Computed values

1. As$_{2}$CuO$_{4}$ (P4/ncc): PBEsol (remark: not the ground state) lowest zone-center optical phonon frequency (negative if imaginary) 42.00 cm-1
2. V$_{3}$Co$_{4}$Zn (R-3m), in the unit cell of Ti$_{3}$Co$_{4}$Zn: PBEsol lowest zone-center optical phonon frequency (negative if imaginary) 122.2 cm-1
3. Sr$_{4}$S$_{3}$Se (Pm-3m): r²SCAN lowest zone-center optical phonon frequency (negative if imaginary) 78.33 cm-1, mean phonon thermal conductivity κ$_{ph}$ at a temperature of 300 K 9.225 W/(m·K), average lattice thermal conductivity of the isotopically pure crystal at 300 K 9.341 W/(m·K)
4. Mg$_{2}$Cd$_{3}$SSe$_{4}$ (Imm2): r²SCAN lowest zone-center optical phonon frequency (negative if imaginary) 36.16 cm-1, ⟨ε$_{∞}$⟩ 5.241, direction-averaged n(0) 2.289
5. Ti$_{4}$S$_{7}$Te (R3m): PET-MAD-S 1.6 (machine-learned potential) lowest zone-center optical phonon frequency (negative if imaginary) 70.89 cm-1
6. W4Rh (I4/m): r²SCAN lowest zone-center optical phonon frequency (negative if imaginary) 111.5 cm-1
7. CsRbK$_{2}$I$_{4}$ (P2/m): WC lowest zone-center optical phonon frequency (negative if imaginary) 25.83 cm-1
8. reidite (ZrSiO4) (I41/a), +1.6% biaxial strain in the (001) plane: HSE06 lowest zone-center optical phonon frequency (negative if imaginary) 198.8 cm-1
9. BaIrCuZn (R3m): r²SCAN lowest zone-center optical phonon frequency (negative if imaginary) 44.21 cm-1
10. KLiCu2Br4 (I222), +0.5% uniaxial strain along [010]: r²SCAN lowest zone-center optical phonon frequency (negative if imaginary) 35.31 cm-1
11. ZrTeS$_{4}$ (P2/m), shear strain of +5.4% between the [100] and [010] directions: rVV10 lowest zone-center optical phonon frequency (negative if imaginary) 38.59 cm-1
12. VS (Pnma), +1.5% shear strain between [001] and [100]: PBEsol lowest zone-center optical phonon frequency (negative if imaginary) 131.4 cm-1